Simulation summary

r²SCAN ΔSCF on r²SCAN+rVV10 geometries gives a surface Ge atom (bonded to 3 Ge, and to F of the adsorbate; 0.4 Å below the adsorbate-free surface's top heavy atom) beside reacted SF4 (split into F2S (on Ge) and 2 × F (on Ge)) on Ge(100)-p(2×2) (clean, buckled dimers) (at a coverage of 0.78/nm²) (remark: its lab check passed, but had no case like this; a 3p hole stands in for the 3d one; other products may be lower) a binding energy Eb of the germanium 3d5/2 level with respect to the vacuum level of the surface without adsorbates (calibrated to one measured line) of 34.14 eV, a ΔEB(Ge 3d5/2) relative to the substrate line of 0.34 eV, an initial-state component of the Ge 3d5/2 binding energy shift with respect to the substrate line of 0.08 eV and a final-state term of ΔEB(Ge 3d5/2) relative to the substrate peak of 0.26 eV.

HSE06 ΔSCF on r²SCAN+rVV10 geometries predicts that a surface Ge atom (bonded to Cl and Si, and to F and N of the adsorbate; 1.2 Å below the adsorbate-free surface's top heavy atom) beside reacted NF3 (split into FN (on Ge and Si), F (on Si) and F (on Ge)) on Si0.5Ge0.5(100)-(2×1), with one Cl on each dimer atom (coverage 0.82 per nm²) (remark: one random arrangement of the alloy; a 3p hole stands in for the 3d one; other products may be lower) has a binding energy Eb of the germanium 3d5/2 level with respect to the vacuum level of the surface without adsorbates (calibrated to one measured line) of 36.91 eV and a ΔEB(Ge 3d5/2) relative to the substrate line of 1.80 eV.